formula  space group  case  method  remark  surface energy per unit area [J m⁻²]
tetragonal FePt₄Pd  P4/mmm  (1 0 1)-oriented surface, 10.6 Å slab  GGA-PBEsol  -  2.2
cubic NaPbIrH₆  F4̄3m  (1 1 0)-oriented surface, 10.4 Å slab  MACE-MPA-0 (machine-learned potential)  -  0.2
Cu2SiSe4  I-42m  (101) surface, 4.7 Å film  r²SCAN  -  0.3
trigonal Sc₃AsS₂  P3̄m1  (101̄0)-oriented surface, 12.9 Å slab  optB86b-vdW  doubtful: it includes the strain energy of another functional's geometry  1.5
orthorhombic PtSbSe  Pmn2₁  (0 1 0)-oriented surface, 10.3 Å slab  GGA-PBEsol  -  1.3
rhombohedral Ca₂BiS  R3̄m  (112̄0)-oriented surface, 8.0 Å slab  r²SCAN  -  0.7
orthorhombic Ca₂Ni  Pnma  (0 1 0)-oriented surface, 3.9 Å slab  HSE  doubtful: it includes the strain energy of another functional's geometry  0.7
cubic Sr₂AgBi  Fm3̄m  (1 1 0)-oriented surface, 5.6 Å slab  MACE-MPA-0 (machine-learned potential)  -  0.4
monoclinic NbWPd₂Si₂  P2₁/m  (0 1 0)-oriented surface, 7.4 Å slab  GGA-PBEsol  -  2.5
CoPd4Al5  P4/mmm  (101) surface, 11.6 Å film  SevenNet-0 (machine-learned potential)  -  1.6
Ca5Pd4Ag  P4/mmm  (110) surface, 7.4 Å film  PET-OMAD-S (machine-learned potential)  -  0.7
tetragonal RbMoPO₅Cl  P4/nmm  (1 0 0)-oriented surface, 6.5 Å slab  r²SCAN  -  0.2
rhombohedral YRh₄Ga₂Al  R3̄m  (101̄0)-oriented surface, 5.0 Å slab  MACE-MPA-0 (machine-learned potential)  -  1.5
trigonal UBi₂O₆  P3̄m1  (112̄0)-oriented surface, 7.7 Å slab  r²SCAN  -  0.5
CaPt2AlGe  P4/nmm  (100) surface, 6.1 Å film  MACE-MPA-0 (machine-learned potential)  -  1.0
monoclinic Cs₃Rb₂I₅  C2/m  (1 0 0)-oriented surface, 15.3 Å slab  mBEEF  doubtful: it includes the strain energy of another functional's geometry  0.3
hexagonal TaAl  P6₃/mmc  (101̄0)-oriented surface, 12.6 Å slab  HSE  doubtful: it includes the strain energy of another functional's geometry  2.1
Y3GaSe2  Immm  (010) surface, 14.4 Å film  HSEsol  doubtful: it includes the strain energy of another functional's geometry  0.8
Zr2ZnN  R-3m  (11-20) surface, 8.1 Å film  HISS+SOC  doubtful: it includes the strain energy of another functional's geometry  2.1
monoclinic In₂Ga₃P₄As  Cm  (0 1 0)-oriented surface, 4.0 Å slab  LDA  doubtful: it includes the strain energy of another functional's geometry  0.7
Ga3Al2P4Sb  R3m  (11-20) surface, 5.9 Å film  r²SCAN+SOC  doubtful: it includes the strain energy of another functional's geometry  0.8
monoclinic Rb₂CaBr₄  C2/m  (0 1 0)-oriented surface, 10.8 Å slab  r²SCAN  -  0.3
tetragonal Rb₂CrCl₄  I4/mmm  (1 0 0)-oriented surface, 7.4 Å slab  HSE12s  doubtful: it includes the strain energy of another functional's geometry  0.1
tetragonal Rh₄InSn₆  I4̄2m  (1 0 0)-oriented surface, 10.3 Å slab  GGA-PBEsol  -  1.4